DFT results

Formula  Space group  Theory  Formation energy per atom [eV/atom]
Cr4ZrSe8  P-3m1  DFT-PBEsol  -0.65